Formula, Space group, Case, Method, Remark, CBM effective mass [m₀]
Zr3Cd2O8, "C2/m, #12", -, DFT-r2SCAN, -, 0.49
MgCaRb2Sb2, "P-4m2, #115", -, vdW-DF3-opt2, -, 0.15
SbAl7P2As6, "Pm, #6", -, DFT-HSE06, -, 0.30
ThSeF2, "Pmmn, #59", with the lattice vectors of ThSF2, DFT-PBEsol, doubtful, 1.47
Al4Ga4Se7S, "P3m1, #156", -, mBEEF, -, 0.31
MnBi2S4, C2/m, spins ferromagnetic, DFT-r2SCAN, -, 0.35
ZnCN2, R-3m, -, DFT (LDA), doubtful, 0.67
AlIn3GaN5, "Imm2, #44", -, DFT-r2SCAN, -, 0.10
C10H6I6N2O2, "P-1, #2", -, rVV10, doubtful, 3.57
Ca2Ta2O7, Fd-3m, -1.6% uniaxial strain along [111], DFT-PBEsol, -, 0.68
BaZn2O3, Immm, -, WC, -, 0.29
InAlBaPo4, "P4_222, #93", -, SCAN, -, 0.24
C10H10Fe, P21/c, at 4 GPa, mBEEF, -, 3.00
NaLi2Rh3Se6, R-3, on the lattice of NaLi2Rh3S6, DFT-HSE06, -, 0.45
C12H8N2O4, "P-1, #2", at 1 GPa, r2SCAN+D3(BJ), -, 0.94
LaClAt2, R3m, -, r2SCAN+D3(BJ), doubtful, 1.16